[a mean-field microkinetic model on RPBE//rev-vdW-DF2 (worse than guessing on published processes)] Ru deposited on Ru(0001) by thermal ALD with sequential pulses of Ru(C6H6)(tmm) and H2O, doses: 10 Pa for 2 s then 100 Pa for 10 s, with 5 s purges, tmm: trimethylenemethane (remark: this model missed its lab check; the model has no sink for the precursor's carbon, so any that stays limits growth; no growth of Ru; that may be false, as this functional puts deposition too far uphill): net Ru GPC at 100 °C = 0.00 atoms/nm², net Ru GPC at 200 °C = 0.00 atoms/nm², net Ru GPC at 300 °C = 0.00 atoms/nm², net Ru GPC at 400 °C = 0.0050 atoms/nm²